We ran PBEsol on HSE06 geometries on Mo on Ti's site in tetragonal SrTiO3 (I4/mcm) (charge +1, spin 1/2, about C1 symmetry, nucleus: Mo with 6 O at 1.86 to 2.02 Å, part of the defect and with the most spin) (remark: not checked against measurements; some of the distortion may be the host's own) and found that its ⁹⁵Mo nuclear quadrupole coupling constant is 1.85 MHz.